Calculated properties

- MgBeO2 (space group P3m1): DFT-r2SCAN calculated band gap 5.5 eV
- Hf4Zr3GeO16 (space group I-4m2): DFT-HSE06 calculated band gap 5.7 eV
- Ni3CdZn4 (space group I-42m): DFT-HSE06 calculated band gap 0.0 eV
- Cs12C2Te5 (space group P-62m): DFT-HSE06 calculated band gap 2.5 eV